First-principles data

SevenNet-l3i5 (machine-learned potential) gives K2AuF4 (potassium gold fluoride) (C2/m) an energy of formation of -1.99 eV per atom. DFT-PBE predicts that CdMgSSe (Cm) has an energy of formation of -0.97 eV per atom. rVV10 predicts that Ge2SbGaTe5 (P3m1) has an energy of formation of -0.12 eV per atom. LAK predicts that GaAl2B3N6 (P3m1) has an energy of formation of -0.89 eV per atom. DFT-PBEsol predicts that the Ti-Ta-Co compound TiTa3Co8 (P-4m2) has an energy of formation of -0.28 eV per atom. DFT-PBEsol predicts that HfZrTi2O8 (hafnium zirconium titanium oxide) (C222) has an energy of formation of -3.29 eV per atom. PET-OMat-S (machine-learned potential) gives ZrTiNb2Si4 (zirconium titanium niobium silicide) (Pmm2) an energy of formation of -0.45 eV per atom. DFT-PBEsol gives RhCo (Imma) (remark: doubtful: it includes the strain energy of another functional's geometry) an energy of formation of 0.15 eV per atom. DFT-PBE predicts that TiPtSi (titanium platinum silicide) (Pnma) (remark: doubtful: it includes the strain energy of another functional's geometry) has an energy of formation of -0.98 eV per atom. rev-vdW-DF2 predicts that AgCrP2Se6 (C2) has an energy of formation of -0.20 eV per atom. DFT (LDA) gives Hg6SeTe5 (P3m1) (remark: doubtful: it includes the strain energy of another functional's geometry) an energy of formation of -0.11 eV per atom. DFT-PBE predicts that TaVO5 (tantalum vanadium oxide) (C2/m) has an energy of formation of -2.49 eV per atom. r²SCAN+rVV10 gives Lu2LaAlO6 (lutetium lanthanum aluminum oxide) (I4/m) (remark: doubtful: it includes the strain energy of another functional's geometry) an energy of formation of -3.25 eV per atom. DFT (LDA) predicts that ZrSiTe (P4/nmm) (remark: doubtful: it includes the strain energy of another functional's geometry) has an energy of formation of -0.86 eV per atom. SevenNet-l3i5 (machine-learned potential) gives LiCuI2 (lithium copper iodide) (P4/mmm) an energy of formation of -0.64 eV per atom. DFT-PBE gives ordered Zr0.25Ti0.75N (Pm-3m) (remark: doubtful: it includes the strain energy of another functional's geometry) an energy of formation of -1.65 eV per atom. r²SCAN+rVV10 gives Sn6S (tin sulfide) (P-31c) an energy of formation of 0.03 eV per atom. SevenNet-0 (machine-learned potential) gives TiCrC2 (Fd-3m) an energy of formation of -0.44 eV per atom. SevenNet-0 (machine-learned potential) gives Ca2SrTi3O9 (calcium strontium titanium oxide) (Amm2) an energy of formation of -3.15 eV per atom. DFT-PBE predicts that Ca2Ag2CTe (P-6m2) has an energy of formation of 0.07 eV per atom. DFT-PBE predicts that a sheet of SnMgO2 has an energy of formation of -1.73 eV per atom. DFT-PBE predicts that V8CN (P4/mmm) has an energy of formation of -0.31 eV per atom. r²SCAN+rVV10 gives PbOS (P4/nmm) an energy of formation of -0.39 eV per atom. MACE-MPA-0 (machine-learned potential) gives HfTaNbN3 (Cm) an energy of formation of -1.32 eV per atom. DFT-PBEsol predicts that Tl6WO6 (thallium tungsten oxide) (R-3) (remark: doubtful: it includes the strain energy of another functional's geometry) has an energy of formation of -1.06 eV per atom. DFT-PBE gives Ta3WO8 (tantalum tungsten oxide) (P2/m) (remark: doubtful: it includes the strain energy of another functional's geometry) an energy of formation of -2.35 eV per atom. PET-MAD-S 1.6 (machine-learned potential) gives RuPdZn2 (Pmm2) an energy of formation of -0.14 eV per atom. MACE-MPA-0 (machine-learned potential) gives InGaAsSb (R3m) an energy of formation of -0.21 eV per atom. PET-OMat-S (machine-learned potential) predicts that Ti4Pt3PdSi8 (titanium platinum palladium silicide) (Pm) has an energy of formation of -0.50 eV per atom. DFT (LDA) gives InAl5N5Sb (P3m1) (remark: doubtful: it includes the strain energy of another functional's geometry) an energy of formation of -1.09 eV per atom. DFT-PBE gives PtNiSi2 (platinum nickel silicide) (Cc) an energy of formation of -0.58 eV per atom. r²SCAN+D3(BJ) predicts that TiWS2Te2 (P3m1) has an energy of formation of -0.76 eV per atom.